First-principles data

Within HSE, CaBi2HfO6 [R3] (biaxially strained by -3.6% in the (0001) plane, cell otherwise fixed) (remark: without LO-TO splitting) is found to have a highest-frequency Γ mode without LO–TO splitting of 694 1/cm.
BaSr2ZnSi2O8 [P-3m1] was studied in GGA-PBEsol (remark: without LO-TO splitting), where its highest-frequency Γ mode without LO–TO splitting equals 992 1/cm.
Within MACE-MPA-0 (machine-learned potential), β-lithium aluminate (remark: without LO-TO splitting) is found to have a highest-frequency Γ mode without LO–TO splitting of 787 1/cm.
Al2SiSe [I-42d] was studied in GGA-PBEsol (remark: without LO-TO splitting), where its highest-frequency Γ mode without LO–TO splitting equals 466 1/cm.
Within r²SCAN+rVV10, ZrV2S4Se2 [P-3m1] (under biaxial strain of -0.75% in the (0001) plane) (remark: without LO-TO splitting) is found to have a highest-frequency Γ mode without LO–TO splitting of 388 1/cm.
Within r²SCAN, SrCuGe [I4_1md] (remark: without LO-TO splitting) is found to have a highest-frequency Γ mode without LO–TO splitting of 197 1/cm.
Within GGA-PBEsol, In6WO12 [R-3] (-3.6% axial strain in the [0001] direction) (remark: without LO-TO splitting) is found to have a highest-frequency Γ mode without LO–TO splitting of 827 1/cm.
HgMg4Se2Te3 [R3m] was studied in GGA-PBEsol (remark: without LO-TO splitting), where its highest-frequency Γ mode without LO–TO splitting equals 290 1/cm.
Experiment gives unstrained PbSe (NaCl type, Fm-3m) a zone-centre TO phonon of 44 cm⁻¹ (77 K). rock salt lead selenide [Fm-3m] (+5.4% shear deformation between [001] and [110]) was studied in PET-OMat-S (machine-learned potential) (remark: without LO-TO splitting), where its highest-frequency Γ mode without LO–TO splitting equals 41 1/cm.
Al4PAs2Sb [I-4] was studied in r²SCAN (remark: without LO-TO splitting), where its highest-frequency Γ mode without LO–TO splitting equals 392 1/cm.
Within PET-OMat-S (machine-learned potential), Sc3CoIn2 [P4/mmm] (under biaxial strain of -1.2% in the (110) plane) (remark: without LO-TO splitting) is found to have a highest-frequency Γ mode without LO–TO splitting of 274 1/cm.
W4Pd [Fmmm] was studied in HSE (remark: without LO-TO splitting), where its highest-frequency Γ mode without LO–TO splitting equals 220 1/cm.
Within HSE, VCu [Pm-3m] (remark: without LO-TO splitting) is found to have a highest-frequency Γ mode without LO–TO splitting of 214 1/cm.
RuO4 (ruthenium tetroxide) [I-42m] (under 3 GPa pressure) was studied in PET-MAD-S 1.6+D3(BJ) (machine-learned potential) (remark: without LO-TO splitting), where its highest-frequency Γ mode without LO–TO splitting equals 962 1/cm.
NaRhSe2 [R-3m] was studied in LDA (remark: without LO-TO splitting), where its highest-frequency Γ mode without LO–TO splitting equals 247 1/cm.
AgCu2VSe4 [P-42m] was studied in r²SCAN (remark: without LO-TO splitting), where its highest-frequency Γ mode without LO–TO splitting equals 340 1/cm.